Simulation summary

According to HSE06 on r²SCAN geometries, an O atom (bonded to 2 In and 1 Ga; 2.54 Å from the defect) at an O vacancy holding one H (charge +1; as H on metal; the missing O was bonded to 1 In, 1 Ga and 1 Zn; nearest metals Ga at 1.7 Å, Zn at 2.0 Å, In at 2.3 Å, Ga at 2.8 Å and Ga at 3.3 Å) in low-density a-InGaZnO4 model with ρ = 5.53 g·cm⁻³ (remark: such values missed their lab check; a learned potential made the glass; includes a lasting rearrangement of the glass) has a quadrupole coupling C_Q of ¹⁷O of 6.20 MHz.